Calculated properties

bare TiN(100), bis(N,N'-diisopropylacetamidinato)cobalt adsorbed, 1.78 nm² cell, gas at 10 Pa; transition-state theory on optB88-vdW//r2SCAN+rVV10 (remark: not checked against measurements; the adsorbed molecule has a nearly broken bond); log10 of the equilibrium fractional coverage of the molecular (non-dissociated) precursor state at 250 °C, ignoring its reactions 0.0
(101) face of α-cristobalite (SiO2) bearing 4.9 single silanol groups per square nanometer, reaction O-H* + Hf(MeCp)2Me(OMe) → O-Hf(MeCp)2Me* + MeOH (Hf(MeCp)2Me(OMe) = methoxo(methyl)bis(methylcyclopentadienyl)hafnium), in-plane cell area 1.63 nm²; rev-vdW-DF2//r2SCAN+rVV10 (remark: not checked against measurements); E(adsorbed products) − E(separated reactants) -1.34 eV; E(separated products) − E(separated reactants) -0.67 eV; ΔE_des (gaseous product) 0.68 eV
amorphous HfO2 with 6.7 OH per nm², reaction [C4H10O3Si]H* + Hf(NMe2)4 → [C4H10O3Si]Hf(NMe2)3* + HNMe2 (Hf(NMe2)4 = tetrakis(dimethylamido)hafnium) at a full inhibitor layer of butyltrihydroxysilane (bound by Si(nBu)(OH)3 + OH* → SiC4H11O3* + H2O; 4.2 per nm²), less one molecule per cell,, 1.19 nm² cell, gas at 10 Pa; transition-state theory on HSE06-D3(BJ)//r2SCAN+rVV10 (remark: not checked against measurements; one patch of a glass that a learned potential made; the reference layer relaxed to a lower form; with estimated vibrations); Arrhenius Ea of the reaction from the adsorbed state at 250 °C 0.14 eV; log10(k/s⁻¹) from the adsorbed state at 250 °C 9.0; lg(k_rev/s⁻¹), T = 250 °C 7.3; log10 of the reaction probability at 250 °C -1.8
W (110), bare, reaction HfCl4 → HfCl3* + Cl* at a full inhibitor layer of octylphosphonic acid (bound by OctPO3H2 → PC8H18O3* + ½ H2; 5.4 per nm²), less one molecule per cell,, 10 Pa gas pressure, 1.48 nm² cell; transition-state theory on rev-vdW-DF2//r2SCAN+rVV10 (remark: not checked against measurements; a structure isn't fully relaxed; an upper limit; from a constrained structure, not a true saddle; the final products' energy is unknown; the reference layer relaxed to a lower form; the top may be a constrained point on the way into the layer; the true top may be higher; with estimated vibrations); log10 of net reaction events per site per second at 150 °C, disregarding competing reactions -23.2; log10 of net reaction events per site per second at 250 °C, disregarding competing reactions -19.0; log10 of net reaction events per site per second at 350 °C, disregarding competing reactions -16.0
Ru (0001), bare, reaction Ru(tmm)(CO)3 → C7H5O3Ru* + H* (by C-H scission; Ru(tmm)(CO)3 = tricarbonyl(trimethylenemethane)ruthenium) at a full inhibitor layer of 1,2-ethanedithiol (bound by ethanedithiol → C2H5S2* + ½ H2; 3.2 per nm²), 10 Pa gas pressure, 1.57 nm² cell; transition-state theory on rev-vdW-DF2//r2SCAN+rVV10 (remark: not checked against measurements; with estimated vibrations); log10(k/s⁻¹) from the adsorbed state at 250 °C 2.3
bare Cu(111), reaction [C3H7O]* + HfCp(NMe2)3 → NMe2* + [C3H7O]Hf(C5H5)(NMe2)2 (HfCp(NMe2)3 = (cyclopentadienyl)tris(dimethylamido)hafnium) at a full inhibitor layer of isopropanol (bound by iPrOH → C3H7O* + ½ H2; 3.4 per nm²), 1.48 nm² cell, gas at 10 Pa; transition-state theory on rev-vdW-DF2//r2SCAN+rVV10 (remark: not checked against measurements; an unconfirmed saddle; with estimated vibrations); log10 of net reaction events per site per second at 150 °C, disregarding competing reactions -18.5; log10 of net reaction events per site per second at 250 °C, disregarding competing reactions -15.5; log10 of net reaction events per site per second at 350 °C, disregarding competing reactions -13.4